Simulation summary

| Formula | Space group | Method | Result |
|---|---|---|---|
| Ni3 Si1 Y4 | Pmm2 | r2SCAN | elastic tensor component C44 31.3 GPa; elastic tensor component C55 22.6 GPa; elastic tensor component C66 39.5 GPa |
| Au6 In1 Sc2 | C2/m | r2SCAN | elastic tensor component C46 3.3 GPa |
| Ga3 Nb2 Ni1 | P6₃/mmc | r2SCAN | elastic tensor component C11 309 GPa; elastic tensor component C12 98.0 GPa; elastic tensor component C13 110 GPa; elastic tensor component C33 353 GPa; elastic tensor component C44 111 GPa |
| Ti6Ga2As | P-62m | r2SCAN | elastic tensor component C11 240 GPa; elastic tensor component C12 81.2 GPa; elastic tensor component C13 96.0 GPa; elastic tensor component C33 193 GPa; elastic tensor component C44 90.7 GPa |
| Ag1 In1 Y2 | P4/mmm | r2SCAN | elastic tensor component C11 94.0 GPa; elastic tensor component C12 48.8 GPa; elastic tensor component C13 54.8 GPa; elastic tensor component C33 101 GPa; elastic tensor component C44 42.6 GPa; elastic tensor component C66 39.8 GPa |
| La3BiO6 | R-3 | r2SCAN | elastic tensor component C11 185 GPa; elastic tensor component C12 81.9 GPa; elastic tensor component C13 99.5 GPa; elastic tensor component C33 148 GPa; elastic tensor component C44 39.3 GPa; elastic tensor component C14 0.5 GPa |
| Mg1 Zn1 Zr1 | I4mm | r2SCAN | elastic tensor component C11 107 GPa; elastic tensor component C12 63.4 GPa; elastic tensor component C13 52.0 GPa; elastic tensor component C33 109 GPa; elastic tensor component C44 71.8 GPa; elastic tensor component C66 46.2 GPa |
| CuCoPdO4 | Imma | r2SCAN+U | elastic tensor component C11 280 GPa; elastic tensor component C12 133 GPa; elastic tensor component C13 143 GPa; elastic tensor component C22 302 GPa; elastic tensor component C23 168 GPa; elastic tensor component C33 278 GPa |
| Ga5 In1 Mg7 | Imm2 | r2SCAN | elastic tensor component C11 75.0 GPa; elastic tensor component C12 41.6 GPa; elastic tensor component C13 36.1 GPa; elastic tensor component C22 68.0 GPa; elastic tensor component C23 35.9 GPa; elastic tensor component C33 65.2 GPa |
| In1 N1 Tb3 | Pm3̄m | r2SCAN | elastic tensor component C11 193 GPa; elastic tensor component C12 43.7 GPa; elastic tensor component C44 66.0 GPa |
| Sc2Mn2Sn2C | C2/m | r2SCAN | elastic tensor component C46 -2.5 GPa |
| Mo6 V1 W5 | Immm | r2SCAN | elastic tensor component C11 462 GPa; elastic tensor component C12 176 GPa; elastic tensor component C13 225 GPa; elastic tensor component C22 515 GPa; elastic tensor component C23 173 GPa; elastic tensor component C33 460 GPa |
| B2 F8 Zn1 | C2/m | r2SCAN+rVV10 | elastic tensor component C46 -4.3 GPa |
| Ba1 S3 Zr1 | C2/m | r2SCAN+rVV10 | elastic tensor component C44 3.5 GPa; elastic tensor component C55 19.0 GPa; elastic tensor component C66 22.3 GPa; elastic tensor component C15 4.8 GPa; elastic tensor component C25 5.0 GPa; elastic tensor component C35 8.1 GPa |
| La6Al2ON | Fm-3m | r2SCAN+rVV10 | elastic tensor component C11 139 GPa; elastic tensor component C12 37.6 GPa; elastic tensor component C44 40.7 GPa |
| Eu1 Pb3 | Pm3̄m | r2SCAN | elastic tensor component C11 70.2 GPa; elastic tensor component C12 30.0 GPa; elastic tensor component C44 25.8 GPa |
| Y2NiSi | P21/m | r2SCAN | elastic tensor component C11 125 GPa; elastic tensor component C12 55.4 GPa; elastic tensor component C13 47.4 GPa; elastic tensor component C22 137 GPa; elastic tensor component C23 71.2 GPa; elastic tensor component C33 128 GPa |
| Cs3 Ge1 Se3 | C2/c | r2SCAN+rVV10 | elastic tensor component C46 1.5 GPa |
| CaPdIrO6 | P-31c | r2SCAN | elastic tensor component C11 226 GPa; elastic tensor component C12 114 GPa; elastic tensor component C13 73.4 GPa; elastic tensor component C33 107 GPa; elastic tensor component C44 48.2 GPa; elastic tensor component C15 9.1 GPa |
| Ca1 Pd4 Sb2 Zn1 | R3̄m | r2SCAN | elastic tensor component C11 155 GPa; elastic tensor component C12 105 GPa; elastic tensor component C13 58.1 GPa; elastic tensor component C33 65.6 GPa; elastic tensor component C44 15.8 GPa; elastic tensor component C14 -1.2 GPa |
| F2 K9 O32 Si12 Sm3 | P1̄ | r2SCAN | elastic tensor component C11 101 GPa; elastic tensor component C12 30.3 GPa; elastic tensor component C13 29.2 GPa; elastic tensor component C22 106 GPa; elastic tensor component C23 42.3 GPa; elastic tensor component C33 100 GPa |
| In5 Mg4 Zn2 | P2/m | r2SCAN | elastic tensor component C44 21.7 GPa; elastic tensor component C55 13.4 GPa; elastic tensor component C66 20.5 GPa; elastic tensor component C15 -1.7 GPa; elastic tensor component C25 -4.8 GPa; elastic tensor component C35 1.0 GPa |
| Cs1 S8 Y5 | C2/m | r2SCAN+rVV10 | elastic tensor component C44 21.9 GPa; elastic tensor component C55 22.9 GPa; elastic tensor component C66 22.9 GPa; elastic tensor component C15 3.7 GPa; elastic tensor component C25 6.1 GPa; elastic tensor component C35 17.2 GPa |
| Cr3 F19 Sr5 | P1 | r2SCAN+U | elastic tensor component C24 -1.0 GPa; elastic tensor component C25 -1.2 GPa; elastic tensor component C26 -2.3 GPa; elastic tensor component C34 2.4 GPa; elastic tensor component C35 7.8 GPa; elastic tensor component C36 4.6 GPa |